DFT results

atomic O adsorbed on fluorinated bixbyite Y2O3(111), with 9.3 F per nm², coverage 0.52 per nm²
functional: ωB97M-V//r²SCAN+rVV10
remark: not checked against measurements; one of several forms of this termination
binding energy to the surface (negative if bound): -2.36 eV
energy of adsorption from half an isolated O2 molecule: 0.31 eV

Al2O3 (amorphous, 7.2 surface OH per nm²), surface O atom (bonded to H and 2 Al; donating an H bond to O; 2.5 Å below the adsorbate-free surface's top heavy atom) beside intact adsorbed TaF5, coverage 0.90 per nm²
functional: r²SCAN ΔSCF on r²SCAN+rVV10 geometries
remark: its lab check passed, but had no case like this; one small patch, and a learned potential made the glass; the surface is metastable, as it has a lower form; a bond of the surface opens
O 1s BE (vs. E_vac of the adsorbate-free surface, one-point calibration to experiment): 538.22 eV
ΔBE(O 1s) vs. the substrate peak: 2.19 eV
O 1s XPS shift due to initial-state effects, measured from the substrate's own peak: 1.50 eV
relaxation contribution to the O 1s chemical shift with respect to the substrate peak: 0.69 eV

amorphous In-Ga-Zn oxide (In:Ga:Zn = 1:1:2), O vacancy (charge +1; the missing O was bonded to 2 In and 1 Ga; nearest metals Ga at 1.8 Å, In at 2.2 Å, In at 2.2 Å, Ga at 3.3 Å and Ga at 3.5 Å)
functional: LAK on r²SCAN geometries
remark: not checked against measurements; a learned potential made the glass; it may ionize in a larger cell; this form is never the stable one in HSE06
RMS field spread σB of the whole In, Ga and H EPR hyperfine pattern about its center of gravity: 92.4 mT
standard deviation of the complete electron paramagnetic resonance line shape from hyperfine coupling to all indium, gallium and hydrogen nuclei but the single largest contributor: 48.1 mT
PR_spin (fraction of cell, ≈160 atoms): 0.087

freestanding (110)-oriented tetragonal HfO2 (P42/nmc) thin film with a thickness of 6 cation layers, indexed on a 3.6 × 3.6 × 5.2 Å cell, bare, held to its symmetry
functional: LDA on r²SCAN+rVV10 geometries
remark: not checked against measurements
parent-crystal ΔE vs. bulk monoclinic (P21/c): 114.6 meV per cation